{"compound": "isolated slab with 8 metal-atom layers built from bulk ferroelectric Pca21 HfO₂ in the (101) orientation", "system": "polar axis c, with 3 HCl taken up on each face per 36 Å² cell", "method": "r2SCAN+rVV10", "remark": "not checked against measurements; it may have no barrier to the lower form; only metastable", "cation-plane spacing d(1–2), numbered inwards from the face at the positive end of the polarisation [Å]": 1.871, "cation-plane spacing d(2–3), numbered inwards from the face at the positive end of the polarisation [Å]": 2.117, "cation-plane spacing d(3–4), numbered inwards from the face at the positive end of the polarisation [Å]": 1.675, "cation-plane spacing d(4–5), numbered inwards from the face at the positive end of the polarisation [Å]": 1.865, "cation-plane spacing d(5–6), numbered inwards from the face at the positive end of the polarisation [Å]": 1.837, "cation-plane spacing d(6–7), numbered inwards from the face at the positive end of the polarisation [Å]": 1.839}
{"compound": "isolated slab with 8 metal-atom layers built from bulk ferroelectric Pca21 ZrO₂ in the (011) orientation", "system": "polar axis c, 1×2 cell, with 1 × (F⁻ added on the positive face and O replaced by F on the negative face) per 76 Å² cell", "method": "r2SCAN+rVV10", "remark": "not checked against measurements; it may have no barrier to the lower form; only metastable", "cation-plane spacing d(1–2), numbered inwards from the face at the positive end of the polarisation [Å]": 1.299, "cation-plane spacing d(2–3), numbered inwards from the face at the positive end of the polarisation [Å]": 2.152}
{"compound": "freestanding (100)-oriented rutile TiO₂ (P42/mnm) film 6 cation layers thick", "system": "2×2 cell, with 5 HF taken up on each face per 54 Å² cell", "method": "r2SCAN+rVV10", "remark": "not checked against measurements", "d_1,2 (cation layers numbered from the surface, mean of both surfaces) [Å]": 2.295, "d_2,3 (cation layers numbered from the surface, mean of both surfaces) [Å]": 2.308, "d_3,4 (cation layers numbered from the surface, mean of both surfaces) [Å]": 2.292}
{"compound": "substrate-free Hf₀.₅Zr₀.₅O₂ film 12 cation layers thick, cut parallel to the (100) plane of the tetragonal P42/nmc crystal", "system": "indexed on a 3.6 × 3.6 × 5.2 Å cell, Hf and Zr in alternate planes, bare", "method": "r2SCAN+rVV10", "remark": "not checked against measurements", "d_1,2 (cation layers numbered from the surface, mean of both surfaces) [Å]": 1.191, "d_2,3 (cation layers numbered from the surface, mean of both surfaces) [Å]": 2.409, "d_3,4 (cation layers numbered from the surface, mean of both surfaces) [Å]": 1.420, "d_4,5 (cation layers numbered from the surface, mean of both surfaces) [Å]": 2.136, "d_5,6 (cation layers numbered from the surface, mean of both surfaces) [Å]": 1.550, "d_6,7 (cation layers numbered from the surface, mean of both surfaces) [Å]": 2.043}